alpha-alumina (space group R-3c, #167), complex of a Cl atom occupying an O lattice site and a Hf atom occupying an Al lattice site | hybrid DFT (HSE06) | charge-state transition level (2+/+) referenced to the VBM 6.02 eV | charge-state transition level (2+/+) under the CBM 2.09 eV